First-principles data

With DFT-r2SCAN, we obtain for an O vacancy near the interface of amorphous Al2O3 on amorphous InGa3Zn2O8 (4.9 Å into the amorphous InGa3Zn2O8 from interface 1) (remark: one site in one model; one charge is only metastable; the glass itself may hold the carrier; the same calculation in HSE06 missed its lab check) a transition level above valence band of amorphous InGa3Zn2O8 (+1/0) of 1.82 eV.
With DD-PBE0 on r2SCAN geometries, we obtain for an extra Bi atom in organosilicate glass (SiCOH) with two methyl groups to three Si (charge +2, Fermi level at mid-gap, mean over cells' lowest sites) (remark: not checked against measurements; the glass is a bond-switching model) a solution energy (against a free Bi atom) of 2.24 eV.
With transition-state theory on ωB97M-V//r2SCAN+rVV10, we obtain for the reaction O-H* + HfCp(NMe2)3 → O-Hf(C5H5)(NMe2)2* + HNMe2 (HfCp(NMe2)3 = (cyclopentadienyl)tris(dimethylamido)hafnium) at a full inhibitor layer of 2,2,6,6-tetramethyl-3,5-heptanedione (enol) (bound by Hthd + OH* → C11H19O2* + H2O; 1.4 per nm²) on non-crystalline SiO2 with 4.1 surface OH groups per square nanometer (1.45 nm² cell, gas at 10 Pa) (remark: not checked against measurements; one patch of a glass that a learned potential made; the reference layer relaxed to a lower form; the slab has a lower form; with estimated vibrations) a Arrhenius activation energy of the reaction from the adsorbed state (250 °C) of 1.25 eV, a log10 of the rate constant of the reaction from the adsorbed state in s⁻¹ (250 °C) of -2.5, a log10 of the reverse rate constant in s⁻¹ (250 °C) of 7.8 and a log10 of the reaction probability per collision (250 °C) of -12.3.
Calculations on Na incorporated on the C sublattice in 3C-SiC [F-43m] (charge +3, Na relaxed off the site, no free-carrier scattering) with HSE06 (partly with r2SCAN force constants) + T-matrix and Boltzmann transport (remark: the same calculation in r2SCAN missed its lab check on dopants that give free carriers; the defect's scattering is probably a little low; from a small supercell, whose images affect the defect strongly; rough, as an atom is too loosely held to be harmonic) yield a lattice thermal conductivity at 300 K (1e17 defects/cm³) of 518 W/(m K), a lattice thermal conductivity at 300 K (1e18 defects/cm³) of 466 W/(m K), a lattice thermal conductivity at 300 K (1e19 defects/cm³) of 343 W/(m K) and a lattice thermal conductivity at 300 K (1e20 defects/cm³) of 126 W/(m K).
With r2SCAN+rVV10, we obtain for bis(ethylcyclopentadienyl)ruthenium adsorbed on a full inhibitor layer of butylphosphonic acid (bound by BuPO3H2 + OH* → PC4H10O3* + H2O; 3.4 per nm²) on non-crystalline TiO2 with 4.1 surface OH groups per square nanometer (1.46 nm² cell) (remark: one patch of a glass that a learned potential made) a shortest distance from the molecule's H to an inhibitor's H of 2.11 Å, a height of the precursor's Ru above the undisturbed layer's top heavy atom of -0.1 Å and a net Bader charge of the adsorbed molecule of 0.02 e.
Calculations on a Zn atom (neighbours O at 1.94, 1.96, 1.97 and 1.99 Å; nearest metal In at 3.07 Å; 2.01 Å from the defect) at an O vacancy (charge +2; the missing O was bonded to 1 Ga and 2 Zn; nearest metals Zn at 2.0 Å, Ga at 2.1 Å, Zn at 2.3 Å, In at 3.5 Å and Ga at 3.6 Å) in a-In–Ga–Zn–O with cation ratio In:Ga:Zn = 4:2:3 with DFT-r2SCAN (remark: not checked against measurements; a learned potential made the glass; without the cell's charged background, about 0.2 eV higher per unit of positive charge; with the core hole its sign may differ) yield an initial-state Zn 1s binding-energy shift (relative to its element's mean in the defect-free film) of 0.18 eV and an initial-state Zn 1s binding-energy shift (relative to the same atom without the defect) of 1.04 eV.
Calculations on gaseous TaMe⁻ (quartet, anion of: methyltantalum) with ωB97X-D3(BJ) yield a Hirshfeld charge on the Ta atom of -0.60 e, a Hirshfeld charge on the methyl ligand of -0.40 e, a Hirshfeld spin population on the Ta atom of 2.92 and a Hirshfeld spin population on the methyl ligand of 0.08.
Calculations on a C atom (in C10H31N5Ta; bonded to 3 H and N; one of 10 alike) of reacted Ta(NMe2)5 (turned into C10H31N5Ta (with H from the slab, on Ga and O)) on non-crystalline InGaZnO4 carrying 6.9 OH per nm² of surface (coverage 0.86 per nm²) with r2SCAN+rVV10 (remark: one small patch, and a learned potential made the glass; the surface is metastable, as it has a lower form; other products may be lower) yield a shortest bond length C-H of 1.08 Å, a longest bond length C-H of 1.10 Å, a bond length C-N of 1.47 Å and a height above the adsorbate-free surface's top heavy atom of 2.5 Å.
Calculations on the divacancy in diamond cubic Si [Fd-3m] (in its lowest form at each charge) with DFT-r2SCAN (remark: the spin is unsure) yield a lowest principal value of the elastic dipole (positive if it expands the crystal) (charge 0) of -38.4 eV, a middle principal value of the elastic dipole (positive if it expands the crystal) (charge 0) of -6.2 eV and a highest principal value of the elastic dipole (positive if it expands the crystal) (charge 0) of -3.6 eV.
With a collision-limit estimate on CCSD(T)//PBE0-D3(BJ), we obtain for the gas-phase reaction TaEt4 → TaEt3 + Et (remark: not checked against measurements; a ground state's spin is unsure) a log10 of an upper bound on the high-pressure rate constant in s⁻¹ (200 °C) of -10.2, a log10 of an upper bound on the high-pressure rate constant in s⁻¹ (300 °C) of -5.0 and a log10 of an upper bound on the high-pressure rate constant in s⁻¹ (400 °C) of -1.4.
Calculations on the reaction Ru(C6H6)(chd)* → Ru(cyclo[CH2CHCHCHCHCH])(C6H6)* + H* on Ru(10-15) (chd: 1,3-cyclohexadiene) with harmonic transition-state theory on optB88-vdW//rev-vdW-DF2 (remark: the same calculation in rev-vdW-DF2 missed its lab check on barriers; DFT didn't follow the whole path) yield a log10 of the forward rate constant in s⁻¹ (200 °C) of 8.4, a log10 of the forward rate constant in s⁻¹ (300 °C) of 9.1, a log10 of the forward rate constant in s⁻¹ (400 °C) of 9.6, a log10 of the backward rate constant in s⁻¹ (300 °C, per site at unit coverages) of -10.0 and a log10 of the reaction probability per collision from the gas (300 °C) of 0.0.
Calculations on an O atom (bonded to 2 Si at 1.61 to 1.62 Å with an angle of 140°; 6.2 Å into the amorphous SiO2 from the interface) in a stack of β-phase Ga2O3(010) with an amorphous SiO2 overlayer with r2SCAN ΔSCF on HSE06 geometries (remark: atoms' shifts narrowly missed their lab check; one small model of the interface; includes this model's interface dipole) yield a core-level O 1s binding-energy shift (relative to the mean line inside the β-Ga2O3) of 1.06 eV.
With HSE06 (partly with r2SCAN force constants) + T-matrix and Boltzmann transport, we obtain for C incorporated on the Al sublattice in cubic AlAs (neutral, 1 unpaired electron, 1e20 defects/cm³) (remark: the same calculation in r2SCAN missed its lab check; leaves out scattering by the defect's spin or reorientation; the change in the bonds probably reaches beyond the atoms calculated; from a small supercell, whose images affect the defect strongly) a mean phonon-defect scattering rate from the mass change alone (0.5 THz) of 0.00062 ns⁻¹, a mean phonon-defect scattering rate from the mass change alone (1 THz) of 0.011 ns⁻¹, a mean phonon-defect scattering rate from the mass change alone (1.5 THz) of 0.064 ns⁻¹, a mean phonon-defect scattering rate from the mass change alone (2 THz) of 0.27 ns⁻¹, a mean phonon-defect scattering rate from the mass change alone (3 THz) of 2.8 ns⁻¹ and a mean phonon-defect scattering rate from the mass change alone (4 THz) of 3.9 ns⁻¹.
Calculations on an isolated [110] nanowire with a diameter of 0.79 nm, made of Mo [Im-3m] (14 atoms per repeat) with RPBE on rescaled r2SCAN geometries yield a density of states at the Fermi level of 1.76 states/(eV atom).
With r2SCAN+rVV10, we obtain for wurtzite AlN alloyed with Be at 4.17% of the metal sites and O at 4.17% of the non-metal sites (stress-free, one quasi-random Al46Be2N46O2 cell) a density of 3.257 g/cm³, an effective polar phonon frequency (perpendicular to c) of 668 cm-1 and an effective polar phonon frequency (along c) of 621 cm-1.
Calculations on atomic N coadsorbed with 4.0 preadsorbed NH per nm² on Rh(111) (1.01 nm² cell) with RPBE//rev-vdW-DF2 (remark: the same calculation in rev-vdW-DF2 missed its lab check on clean surfaces) yield a formation energy (against NH3(g) and H2(g)) of 0.85 eV and a change in adsorption energy from the clean surface (positive if weaker) of 0.08 eV.